Computed values

According to r2SCAN meta-GGA, the (100) face of V5Al3 in I-4m2 (thickness t = 5.5 Å) has a density of states within about 0.2 eV of the Fermi energy of 1.020 states/eV per atom.